Calculated properties

| Crystal | Space group | Case | Functional | Result |
|---|---|---|---|---|
| Sr4ZnCdGe4O2S12 | P-4 | - | r²SCAN | static k value 8.7 |
| CaNi₄Sn₂Sr | No. 187 | Ga-on-Sn substitution, 1 in 8 | HISS | DOS near EF (about ±0.4 eV) 0.443 states/eV per atom |
| Au₄Cu₅Ni | No. 123 | (1 1 0) slab, 7.9 Å film | EAM (force field) | surface energy 1.37 J/m^2 |
| Bi₂PdSn₃Sr₃ | - | (101̄0) slab, about 14 Å thick (on the ordered crystal's own axes) | r²SCAN | DOS near EF (about ±0.2 eV) 0.300 states/eV per atom |